Computed values

[transition-state theory on r2SCAN+rVV10] a-Si₃N₄ with an areal density of 4.3 per nm² for NH₂ and 4.3 per nm² for NH, reaction N-[C2H6ClSi]* + MoCl5 → N-MoCl4* + [C2H6ClSi]Cl at a full inhibitor layer of dichlorodimethylsilane (bound by SiMe2Cl2 + H* → SiC2H6Cl* + HCl; 2.6 per nm²), 1.16 nm² cell, gas at 10 Pa (remark: not checked against measurements; from a constrained structure, not a true saddle; its edge-sharing tetrahedra may be unusually reactive; its electronic state is in doubt; one patch of a glass that a learned potential made; the final products' energy is unknown; the slab has a lower form; with estimated vibrations): base-10 logarithm of the per-site net rate in s⁻¹ at 250 °C, assuming no competing reactions = -31.8, base-10 logarithm of the per-site net rate in s⁻¹ at 400 °C, assuming no competing reactions = -25.2, base-10 logarithm of the per-site net rate in s⁻¹ at 550 °C, assuming no competing reactions = -20.9
[transition-state theory on optB88-vdW//r2SCAN+rVV10] bare Ru(0001) surface, reaction PhSH → SPh* + H* (by S-H scission; PhSH = benzenethiol), 1.01 nm² cell, gas at 10 Pa (remark: r2SCAN+rVV10 missed its lab check on sticking probabilities; the saddle may be that of another motion): base-10 logarithm of the per-site net rate in s⁻¹ at 150 °C, assuming no competing reactions = 4.4, base-10 logarithm of the per-site net rate in s⁻¹ at 250 °C, assuming no competing reactions = 4.3, base-10 logarithm of the per-site net rate in s⁻¹ at 350 °C, assuming no competing reactions = 4.3, base-10 logarithm of the per-site net rate in s⁻¹ at 450 °C, assuming no competing reactions = 4.3
[transition-state theory on r2SCAN+rVV10] Cu2O(100) with 5.6 bridging OH per nm² (a model of copper's native oxide), carrying the product of RuCp2 → C10H9Ru* + H* (by C-H scission, and then H2O leaves to the gas, taking the surface's OH with it), reaction Ru(C5H5)(C5H4)* + H2 → RuH(C5H4)* + CpH, 1.43 nm² cell, gas at 10 Pa (remark: not checked against measurements; the precursor's own reaction is doubtful): base-10 logarithm of the per-site net rate in s⁻¹ at 150 °C, assuming no competing reactions = -21.6, base-10 logarithm of the per-site net rate in s⁻¹ at 250 °C, assuming no competing reactions = -16.0, base-10 logarithm of the per-site net rate in s⁻¹ at 350 °C, assuming no competing reactions = -12.2, base-10 logarithm of the per-site net rate in s⁻¹ at 450 °C, assuming no competing reactions = -9.5
[transition-state theory on rev-vdW-DF2//r2SCAN+rVV10] bare W(110) surface, reaction Al(iBu)3 → C12H26Al* + H* (by C-H scission; Al(iBu)3 = triisobutylaluminium), 1.48 nm² cell, gas at 10 Pa (remark: this method missed its lab check on sticking probabilities; with estimated vibrations): base-10 logarithm of the per-site net rate in s⁻¹ at 150 °C, assuming no competing reactions = 4.3, base-10 logarithm of the per-site net rate in s⁻¹ at 250 °C, assuming no competing reactions = 4.2, base-10 logarithm of the per-site net rate in s⁻¹ at 350 °C, assuming no competing reactions = 4.2, base-10 logarithm of the per-site net rate in s⁻¹ at 450 °C, assuming no competing reactions = 4.1
[transition-state theory on rev-vdW-DF2//r2SCAN+rVV10] non-crystalline SiO₂ with 4.1 surface OH groups per square nanometer, reaction [C4H7O2]* + Ru(EtCp)2 → EtCp* + [C4H7O2]Ru(EtCp) (Ru(EtCp)2 = bis(ethylcyclopentadienyl)ruthenium) at a full inhibitor layer of butanoic acid (bound by nPrCOOH + OH* → C4H7O2* + H2O; 3.4 per nm²), less one molecule per cell,, 1.45 nm² cell, gas at 10 Pa (remark: not checked against measurements; from a constrained structure, not a true saddle; one patch of a glass that a learned potential made; the slab has a lower form; with estimated vibrations): base-10 logarithm of the per-site net rate in s⁻¹ at 150 °C, assuming no competing reactions = -43.8, base-10 logarithm of the per-site net rate in s⁻¹ at 250 °C, assuming no competing reactions = -36.1, base-10 logarithm of the per-site net rate in s⁻¹ at 350 °C, assuming no competing reactions = -30.8
[transition-state theory on rev-vdW-DF2//r2SCAN+rVV10] bare Cu(111) surface, reaction [CH3O3S]* + Ru(EtCp)2 → EtCp* + [CH3O3S]Ru(EtCp) (Ru(EtCp)2 = bis(ethylcyclopentadienyl)ruthenium) at a full inhibitor layer of methanesulfonic acid (bound by MeSO3H → CH3SO3* + ½ H2; 5.4 per nm²), 1.48 nm² cell, gas at 10 Pa (remark: not checked against measurements; a higher saddle may lie on the way; a surface atom is drawn up, over an unknown barrier; an inhibitor lifts off the surface, over an unknown barrier; from a constrained structure, not a true saddle; the reference layer relaxed to a lower form; the true top may be higher; with estimated vibrations): base-10 logarithm of the per-site net rate in s⁻¹ at 150 °C, assuming no competing reactions = -37.8, base-10 logarithm of the per-site net rate in s⁻¹ at 250 °C, assuming no competing reactions = -30.7, base-10 logarithm of the per-site net rate in s⁻¹ at 350 °C, assuming no competing reactions = -25.8
[transition-state theory on rev-vdW-DF2//r2SCAN+rVV10] bare (110) face of NiAl, reaction [C6H6N]* + Hf(NMe2)4 → NMe2* + [C6H6N]Hf(NMe2)3 (Hf(NMe2)4 = tetrakis(dimethylamido)hafnium) at a full inhibitor layer of aniline (bound by aniline → C6H6N* + ½ H2; 4.3 per nm²), 0.92 nm² cell, gas at 10 Pa (remark: not checked against measurements; an inhibitor lifts off the surface, over an unknown barrier; from a constrained structure, not a true saddle; its electronic state is in doubt; the final products' energy is unknown; with estimated vibrations): base-10 logarithm of the per-site net rate in s⁻¹ at 150 °C, assuming no competing reactions = -55.2, base-10 logarithm of the per-site net rate in s⁻¹ at 250 °C, assuming no competing reactions = -45.9, base-10 logarithm of the per-site net rate in s⁻¹ at 350 °C, assuming no competing reactions = -39.6
[transition-state theory on rev-vdW-DF2//r2SCAN+rVV10] non-crystalline Al₂O₃ with 7.2 surface OH groups per square nanometer, reaction [C4H9O3P]H* + MoF6 → [C4H9O3P]MoF5* + HF at a full inhibitor layer of butylphosphonic acid (bound by BuPO3H2 + OH* → PC4H10O3* + H2O; 5.4 per nm²), 1.11 nm² cell, gas at 10 Pa (remark: not checked against measurements; one patch of a glass that a learned potential made; the reference layer relaxed to a lower form; the slab has a lower form; with estimated vibrations): base-10 logarithm of the per-site net rate in s⁻¹ at 250 °C, assuming no competing reactions = -13.5, base-10 logarithm of the per-site net rate in s⁻¹ at 400 °C, assuming no competing reactions = -10.6, base-10 logarithm of the per-site net rate in s⁻¹ at 550 °C, assuming no competing reactions = -8.7
[transition-state theory on r2SCAN+rVV10] non-crystalline HfO₂ with 6.7 surface OH groups per square nanometer, reaction O-H* + Hf(NMe2)4 → O-Hf(NMe2)3* + HNMe2 (Hf(NMe2)4 = tetrakis(dimethylamido)hafnium) at a full inhibitor layer of trimethoxy(phenyl)silane (bound by SiPh(OMe)3 + H* → SiC8H11O2* + CH4O; 2.5 per nm²), less one molecule per cell,, 1.19 nm² cell, gas at 10 Pa (remark: not checked against measurements; a higher saddle may lie on the way; a surface atom is drawn up, over an unknown barrier; an unconfirmed saddle; one patch of a glass that a learned potential made; the reference layer relaxed to a lower form; with estimated vibrations): base-10 logarithm of the per-site net rate in s⁻¹ at 150 °C, assuming no competing reactions = -5.6, base-10 logarithm of the per-site net rate in s⁻¹ at 250 °C, assuming no competing reactions = -5.5, base-10 logarithm of the per-site net rate in s⁻¹ at 350 °C, assuming no competing reactions = -5.4
[transition-state theory on rev-vdW-DF2//r2SCAN+rVV10] bare Mo(110) surface, reaction [C2H3O]* + Ru(EtCp)2 → EtCp* + [C2H3O]Ru(EtCp)* (Ru(EtCp)2 = bis(ethylcyclopentadienyl)ruthenium) at a full inhibitor layer of acetic acid (bound by AcOH → C2H3O* + O* + ½ H2; 3.9 per nm²), 1.54 nm² cell, gas at 10 Pa (remark: not checked against measurements; a product has no bond to the surface, and might desorb; an unconfirmed saddle; its electronic state is in doubt; the product can fall back, so it assumes a further step that takes 1 s; with estimated vibrations): base-10 logarithm of the per-site net rate in s⁻¹ at 150 °C, assuming no competing reactions = -28.9, base-10 logarithm of the per-site net rate in s⁻¹ at 250 °C, assuming no competing reactions = -26.1, base-10 logarithm of the per-site net rate in s⁻¹ at 350 °C, assuming no competing reactions = -24.2
[transition-state theory on r2SCAN+rVV10] amorphous TiO2 with 4.1 OH per nm², reaction O-H* + MoCp2H2 → O-MoH(C5H5)2* + H2 (MoCp2H2 = bis(cyclopentadienyl)dihydridomolybdenum), 1.46 nm² cell, gas at 10 Pa (remark: this method missed its lab check on sticking probabilities; one patch of a glass that a learned potential made): base-10 logarithm of the per-site net rate in s⁻¹ at 150 °C, assuming no competing reactions = -2.6, base-10 logarithm of the per-site net rate in s⁻¹ at 250 °C, assuming no competing reactions = -1.0, base-10 logarithm of the per-site net rate in s⁻¹ at 350 °C, assuming no competing reactions = -0.7, base-10 logarithm of the per-site net rate in s⁻¹ at 450 °C, assuming no competing reactions = -0.5